Calculated properties

r2SCAN meta-GGA predicts that an O atom (bonded to 3 In and 1 Zn; 2.56 Å from the defect) at an O vacancy holding two H (charge 0; as two H on metals; the missing O was bonded to 3 In; nearest metals In at 2.0 Å, In at 2.1 Å, In at 2.2 Å, In at 3.3 Å and Zn at 3.3 Å) in amorphous In-Zn oxide (In:Zn = 5:1) (remark: such values missed their lab check; a learned potential made the glass) has a C_Q(¹⁷O) of -2.04 MHz and a quadrupolar asymmetry of 0.15.
LAK ΔSCF on r2SCAN geometries predicts that a Zn atom (neighbours O at 1.86, 1.98, 2.05 and 2.12 Å; nearest metal Ga at 2.50 Å; 2.67 Å from the defect) at an O vacancy (charge +2; the missing O was bonded to 1 Ga and 2 Zn; nearest metals Zn at 2.0 Å, Zn at 2.7 Å, Ga at 2.7 Å, Zn at 2.8 Å and Zn at 3.0 Å) in non-crystalline Ga-Zn oxide of metal composition Ga:Zn = 1:5 (remark: not checked against measurements; a learned potential made the glass; includes a lasting rearrangement of the glass; without the cell's charged background, about 0.2 eV higher per unit of positive charge) has a Zn 2p core-level shift (CLS) from the mean Zn binding energy in the pristine film of 0.54 eV.
RPBE ΔSCF on r2SCAN+rVV10 geometries predicts that a Mo atom (in C5MoO5; bonded to 5 C, and to O of the surface) of reacted Mo(CO)6 (split into C5MoO5 (on O) and CO (on W)) on W(110) with one threefold-site O atom per two top-layer W atoms (2×1 periodicity) (coverage = 0.88/nm2) (remark: not checked against measurements; other products may be lower; less sure for a transition metal in a compound) has a Mo 3d5/2 core-level shift vs. Mo bonded to 6 C in gaseous molybdenum hexacarbonyl (adsorbate-free surface work function added) of -1.72 eV.
LAK on r2SCAN geometries predicts that an O atom (bonded to 1 In and 3 Zn; 3.14 Å from the defect) at interstitial H (charge -1; as H on metal; nearest metals Zn at 1.6 Å, Zn at 1.9 Å, In at 2.0 Å, Zn at 2.2 Å and In at 3.4 Å) in amorphous In-Ga-Zn oxide (In:Ga:Zn = 5:1:6) (remark: such values missed their lab check; a learned potential made the glass; usually not the lowest form at this charge; the sign means little, as η is near 1) has a C_Q(¹⁷O) of -1.77 MHz.
rev-vdW-DF2 gives the reaction Ru(CO)5* → Ru(CO)4* + CO* on Al-terminated RuAl(100) precovered with 14.9 Al per nm² (1.61 nm² cell) (remark: this method missed its lab check on clean surfaces' barriers; the surface itself rearranges; the layer is metastable; further bonds break past the saddle) a TS energy vs. gas-phase reactant of -2.20 eV and a transition-state energy relative to that on the clean surface, both referenced to the gas phase of -0.30 eV.
rev-vdW-DF2//r2SCAN+rVV10 gives the etch step (*Ge)2(*SiH)Ge• + COF2(g) → (*Ge)2(*SiH)GeF + COF(g) (the dangling bond taking F from COF2) on Si0.5Ge0.5(100)-(2×1), with one H on each dimer atom (1.22 nm² cell) (remark: not checked against measurements; one random arrangement of the alloy) an energy of adsorption before reaction (negative = favourable) of -0.20 eV, a ΔE (separated reactants → separated products) of 0.48 eV, a final-state energy relative to the separated reactants (products still adsorbed) of 0.23 eV and a desorption energy of the gas-phase product of 0.25 eV.
LAK on r2SCAN geometries predicts that Zn2SnO4 (P4122) with 6.25% of the Sn atoms replaced by W (7.7×10²⁰ cm⁻³) (neutral dopants in a periodic supercell, undoped r2SCAN lattice parameters, without SOC) (remark: not checked against measurements; dopant states pin the Fermi level, so the carrier count is an estimate) has an E − E_VBM of the second-lowest majority-spin W d level in the conduction band, band average of 3.25 eV, a minimum energy of the second-lowest majority-spin W d band within the conduction band, measured from the valence-band edge of 3.14 eV, a top of the second-lowest spin-majority W d sub-band lying in the conduction band relative to the valence band maximum of 3.34 eV, a fractional occupancy of the second-lowest W d-derived level in the conduction band, majority spin of 2 % and a W weight of the second-lowest majority-spin W d level in the CB of 71 %.
HSE06 ΔSCF on r2SCAN+rVV10 geometries predicts that a C atom (bonded to 2 H, C and Ga, and to Al of the surface) of intact adsorbed GaEt3 on am-Al2O3 with a surface F concentration of 7.2 at./nm² (coverage = 0.90/nm2) (remark: not checked against measurements; one small patch, and a learned potential made the glass; the surface is metastable, as it has a lower form; a bond of the surface opens) has a carbon 1s core-level binding energy shift relative to C with 2 H, C and Ga neighbours in gaseous triethylgallium of 1.20 eV.
r2SCAN+rVV10 predicts that one H2 molecule on pristine freestanding 1L 1H-WSe2 (remark: r2SCAN+rVV10 missed its lab check on the few such cases measured) has an adsorption energy E_ads in the physisorbed state (negative when bound) of -0.034 eV.
r2SCAN on PBEsol geometries gives molybdenum atoms randomly occupying titanium lattice sites in TiSi2 in Fddd (9% of Ti sites, equivalent to 2.9 per 100 total lattice sites) a rough proportion of the projected density of states (PDOS) at the Fermi energy due to titanium of 76 %, a rough proportion of the projected density of states (PDOS) at the Fermi energy due to silicon of 17 % and a rough proportion of the projected density of states (PDOS) at the Fermi energy due to molybdenum of 6 %.
HSE06 hybrid DFT gives C_O with added H near the a-HfO2/a-InGaZnO4 interface (6.7 Å deep in a-InGaZnO4, measured from interface 1) (remark: one site in one model; the glass itself may hold the carrier; the passivant doesn't stay bonded at the defect; a nearby site is lower; a lower state of another sort isn't counted; includes a wider rearrangement of the stack; an unsure charge correction; this method missed its lab check) a thermodynamic transition level ε(+7/-1) relative to the valence band maximum of amorphous InGaZnO4 of 2.61 eV.
DFT-LDA predicts that wurtzite Al0.75Sc0.25N:Zr with 6.25% cation-site substitution and 2.08% of cation sites vacant for charge compensation ((0001)-oriented film at -1% biaxial strain, single Al32Sc12Zr3N48 special quasirandom structure, lowest unconstrained polarization-switching path found for 48 formula units) (remark: not checked against measurements) has a ferroelectric switching barrier of 62.3 meV per formula unit.
ωB97M-V//r2SCAN+rVV10 gives O2/GaN(10-10)-(NH2,H) with one NH2 on every top Ga and one H on every top N (associative (non-dissociative) adsorption at 1.01 nm⁻²) (remark: not checked against measurements) an adsorption energy, negative when adsorption is favourable of -0.13 eV.
rev-vdW-DF2 with spin-orbit coupling predicts that a bilayer of SnSSe (S-Sn-Se from the bottom) on SnSe2 in AbC BcA stacking (sites lettered from the bottom, anions in capitals, strained to a common lattice) (remark: not checked against measurements) has a valence band maximum at the Γ point with respect to the top-surface vacuum level of -5.709 eV, a VBM weight on layer 1 from the bottom of 100 %, a VBM weight on layer 2 from the bottom of 0.00 %, a CBM energy at the M point referenced to the top-surface vacuum level of -5.503 eV, a layer 1 character of the conduction-band minimum (bottom layer = 1) of 24 % and a layer 2 character of the conduction-band minimum (bottom layer = 1) of 76 %.
ωB97M-V/SMD//B3LYP-D4 gives the aqueous cleavage of the Si-O bond of Si(NH2)2(OH)-OSiH3 (a cluster model of silicon oxynitride) by HF with HCl (3 further explicit waters, etchant at 1 mol/L, its parts already together, associative path) (remark: this method missed its lab check) a complexation free energy at 25 °C (reactant complex minus separated reactants) of -23.6 kJ mol⁻¹, an activation free energy ΔG‡ from the isolated reactants to TS1 at 25 °C (H transfer with formation of the Si-F bond) of -12.6 kJ mol⁻¹, a G_rel of the 1st intermediate (adduct, T = 25 °C, referenced to separated reactants) of -61.5 kJ mol⁻¹, a Gibbs free energy change from the separated reactants to the second intermediate, an adduct, at 25 °C of -47.4 kJ mol⁻¹, a G(TS3, 3 H transfers) − ΣG(isolated reactants) at 25 °C of -45.4 kJ mol⁻¹ and a Gibbs free energy change for forming the third intermediate (adduct) from the isolated reactants at 25 °C of -108.4 kJ mol⁻¹.
r2SCAN meta-GGA gives R3m InGaZnO4 with 11.1% of the In atoms replaced by As (1.4×10²¹ cm⁻³) (Ga and Zn in separate layers, periodic neutral dopants, undoped r2SCAN lattice, site symmetry m) (remark: not checked against measurements; the cell's shape limits the site symmetry; another form is close in energy, and other methods may prefer it) an avg. NN bond length at the As atom of 2.204 angstrom, a length of the shortest bond to arsenic of 1.930 angstrom, a maximum nearest-neighbor (NN) distance d_max of As of 2.515 angstrom, a magnitude of the As off-centring from the lattice site of 0.22 angstrom and an average nearest-neighbor distance of the replaced atom in the undoped crystal of 2.188 angstrom.